First-principles data

zinc blende GaAs (space group F-43m), Hg-for-Ga substitution (Hg_Ga), charge -1, atom: As with 3 Ga at 2.41 Å and 1 Hg at 2.59 Å, 2.6 Å from the defect by r2SCAN ΔSCF (remark: such values missed their lab check; one k-point can split like atoms by about 0.3 eV) => As 3d core-level binding energy shift from the defect-free crystal -0.55 eV, initial-state contribution to the As 3d core-level shift relative to the perfect crystal -0.52 eV, screening contribution to the As 3d binding-energy shift with respect to the pristine crystal -0.03 eV
zinc blende AlAs, O-for-As substitution complexed with an O-for-As substitution (O_As–O_As), charge +2, atom: As with 4 Al at 2.45 to 2.58 Å, 3.8 Å from the defect by HSE06 ΔSCF on r2SCAN geometries (remark: such values missed their lab check; one k-point can split like atoms by about 0.3 eV) => As 3d core-level binding energy shift from the defect-free crystal 0.65 eV
cubic BAs (space group F-43m), Sc-for-B substitution (Sc_B), charge 0, atom: As with 3 B at 2.10 Å and 1 Sc at 2.91 Å, 1.9 Å from the defect by PBEsol ΔSCF on r2SCAN geometries (remark: such values missed their lab check; one k-point can split like atoms by about 0.3 eV) => As 3d core-level binding energy shift from the defect-free crystal -0.83 eV